Crystal	Case	Method	Remark	Vacuum level offset ΔE_vac (positive polar face minus negative polar face) [eV]
Pca2_1 ZrO2 (111) slab in vacuum (2 cation layers)	c is the polar axis, 4 O per 46 Å² exchanged for F on each surface (2 F per O), faces assigned from the as-cleaved polarization	r²SCAN+rVV10	not checked against measurements; the film left that phase as it relaxed, and what it became depends on the search; the phase may yet survive in DFT	-0.12
Pca2_1 HfO2 (111) slab in vacuum (5 cation layers)	top and bottom surfaces each with 3 adsorbed HCl per 45 Å² cell, polar direction c	PBEsol on r²SCAN+rVV10 geometries	not checked against measurements; sensitive to the arrangement of H	-2.09
Pca2_1 Hf0.5Zr0.5O2 (001) slab in vacuum (6 cation layers)	polar axis c, Hf and Zr in alternate planes, with 1 × (3 O replaced by 2 N) on each face per 26 Å² cell, faces named by its polarization as cut	HSE06 on r²SCAN+rVV10 geometries	not checked against measurements; the film left that phase as it relaxed, and what it became depends on the search	1.52